{"formula": "Ag2Cr3NbO8", "sg": "R-3m", "xc": "PBE+U", "formation energy from the elements [eV/atom]": -2.01}
{"formula": "α-SnO", "sg": "P4/nmm", "case": "-1.5% biaxial strain in the (001) plane", "expt.": "unstrained SnO (litharge type (B10), P4/nmm): a = 3.796 Å; unstrained SnO (tetragonal, PbO (red) type, P4/nmm): density = 6.25 g/cm³", "xc": "PBE+D3(BJ)", "cell parameter a [Å]": 3.780, "c [Å]": 4.800, "ρ_calc [g/cm^3]": 6.523, "mean NN distance [Å]": 2.227, "shortest Sn nearest-neighbour distance [Å]": 2.227, "maximum distance from Sn to its first-shell neighbors [Å]": 2.227}
{"formula": "trigonal MgZn2O3", "sg": "#156", "xc": "PET-MAD-S 1.6 (machine-learned potential)", "atomic volume [A^3/atom]": 11.8}
{"formula": "PbS", "case": "two-dimensional structure", "xc": "PET-MAD-S 1.6 (machine-learned potential)", "remark": "without LO-TO splitting", "ω_max(Γ) [cm-1]": 270}